Calculated properties

Formula & Symmetry & System & Method & Average displacement of first-nearest-neighbor atoms away from the defect site [Å] & Largest host-atom relaxation distance [Å] \\
\hline
TaSnSe4 (tantalum tin selenide) & #164 & neutral Vac_Se center (next to 3 Ta), supercell size: 24 atoms & PBE+D3(BJ) & 0.414 & 0.461 \\